First-principles data

Formula  Case  Theory  Remark  Adsorption energy for molecular (undissociated) adsorption, negative if favourable [eV]
a-SiO2 surface terminated by 4.1 Si-CH3 nm⁻²  RuO4 adsorbed, in-plane cell area 1.45 nm²  ωB97M-V//r2SCAN+rVV10  not checked against measurements; a lower, reacted state exists; one patch of a glass that a learned potential made; the slab may have a lower form  -0.54